Simulation summary

1. H-covered Si(001)-2×1, reaction BCl3(g) + H* → BCl2* + HCl(g) (exchange with a surface group; the two bonds swap partners) at a surface Ge atom next to Ge, 2.36 nm² slab cell: ωB97M-V//r2SCAN+rVV10 (remark: not checked against measurements) E_ads before reaction (negative = bound) -0.32 eV, reaction energy from separated reactants to separated products 0.48 eV, product-complex energy relative to the separated reactants (products adsorbed, not yet desorbed) 0.31 eV, product desorption energy 0.18 eV
2. gas-phase dissociative ionization e⁻ + BCl2(acac) → BCl(acac) + Cl⁺ + 2 e⁻, acac: acetylacetonato: PBE0-D3(BJ)//ωB97X-D3(BJ) (remark: not checked against measurements) thermochemical threshold at 0 K 16.25 eV
3. SiFI3* → SiI3* + F* on C49 TiSi2(021) (Si-terminated, a < c < b setting): r2SCAN+rVV10//rev-vdW-DF2 (remark: the same calculation in rev-vdW-DF2 missed its lab check; the path may rise further; only an estimate, as no saddle converged) reaction barrier measured from the adsorbed reactant 0.14 eV, transition-state energy relative to the gas-phase reactant -0.44 eV
4. free pair of neutral fluorine and tantalum atoms, energies in the center-of-mass system, classical scattering by the repulsive branch of the lowest state identified: scalar-relativistic r2SCAN (remark: not checked against measurements) MTCS at 100 eV 2.89 Å², MTCS at 300 eV 1.81 Å², MTCS at 1000 eV 0.963 Å², MTCS at 3000 eV 0.475 Å²